DFT results

| Formula | Symmetry | System | Method | Remark | Conduction band minimum below the vacuum level [eV] | measured |
|---|---|---|---|---|---|---|
| WMoTeS3 | - | 2D form | LAK | doubtful | 3.3 | - |
| ferroelectric LiNbO3 | R3c | (11-20) surface, 7.7 Å film | DFT-PBEsol | - | 4.3 | LiNbO3 (R3c): electron affinity = 1.5 eV |
| WMo2S3Se3 | Cm | 2D form, 1 layer | HSE06@PBE | doubtful | 3.5 | - |
| rutile TiO2 | P42/mnm | (001) surface, 4.5 Å film | vdW-DF | - | 3.9 | TiO2 (rutile, P42/mnm): electron affinity = 4 eV (single crystal, vacuum-reduced n-type, derived using Au work function 4.9 eV, Au Schottky barrier height) |